Simulation summary

At the r2SCAN level, Pd2IrNiSi8 (P2/m, monoclinic) shows a mean interatomic distance between palladium and its 8 nearest neighbouring atoms of 2.478 Å.